Calculated properties

| Crystal | Symmetry | Theory | Atomic volume [Å³ per atom] |
|---|---|---|---|
| NbTaGe | I4/mmm | PET-OMat-S (machine-learned potential) | 17.6 |